KBiSe2 (R3m), (11-20) surface, 8.4 Å film; PBEsol+D3(BJ) (remark: doubtful: it includes the strain energy of another functional's geometry); surface energy 0.68 J m⁻²